In4SnSe4 [Pa-3] was studied in r2SCAN+rVV10, where its formation energy from the elements equals -0.60 eV/atom.
hexagonal AlCCrNb [P6₃mc] was studied in r2SCAN meta-GGA, where its formation energy from the elements equals -0.30 eV/atom.